Crystal; Symmetry; System; experiment; Functional; Result
Sr3HfSnO7; I4mm; -; -; GGA-PBEsol; V/N 14.3 Å3/atom
Mg6GaAl; P4/mmm, tetragonal; -; -; LAK; enthalpy of formation -0.01 eV/atom
InGa2; I4/mmm, tetragonal; -; -; GGA-PBEsol; "DOS within ~0.2 eV of EF 0.413 states/eV per atom; avg. Fermi velocity vF 13.45 10⁵ m/s"
CsRbK2Sr4Bi4; I4mm; +0.8% biaxial strain in the (001) plane; -; HSE; calculated band gap 1.08 eV
HfZr2MoTe8; C2/m, monoclinic; -; -; rev-vdW-DF2; enthalpy of formation -0.64 eV/atom
C16H8N2; P-1, triclinic; at a pressure of 2 GPa; -; DD-r2SCANH; calculated smallest valence-to-conduction band gap at the same k-point 2.671 eV
YSc2Pd3; P4/mmm, tetragonal; at a pressure of 10 GPa; -; mTASK; DOS within ~0.2 eV of EF 0.510 states/eV per atom
CrV2ZnN; P4/mmm; -; -; SevenNet-0 (machine-learned potential); "Hill-averaged shear modulus GH 57.90 GPa; VRH-averaged elastic modulus E 161.6 GPa; elastic stiffness coefficient c11 419.4 GPa; elastic stiffness coefficient c12 166.3 GPa; elastic stiffness coefficient c13 197.9 GPa; elastic stiffness coefficient c33 355.5 GPa"
Ta2Re7; P-3m1, trigonal; -; -; TM; V/N 15.3 Å3/atom
Zn2MoO4; C2/c, monoclinic; -; -; MACE-MPA-0 (machine-learned potential); "Hill-averaged shear modulus GH 28.28 GPa; VRH-averaged elastic modulus E 72.96 GPa; VRH Poisson's ratio 0.290; speed of sound (longitudinal, polycrystalline) 4.487 km/s; S-wave velocity of the polycrystalline material 2.441 km/s; Debye temperature (elastic) 332.2 K"
YScCu2Te4; P2/m, monoclinic; -; -; GW (G0W0@HSE06); "E_onset (α = 10 μm⁻¹) 2.023 eV; power reflection coefficient at 589 nm 38.27 %; index of refraction at 589 nm 4.126; imaginary part of the refractive index at 589 nm 0.678; index of refraction at 193 nm 2.067; imaginary part of the refractive index at 193 nm 1.724"
CdS; R3m, rhombohedral; [1-100] axis strained uniaxially by +1.5%; unstrained CdS (wurtzite, P63mc): band gap 2.45 eV (direct); HSE; calculated band gap 2.16 eV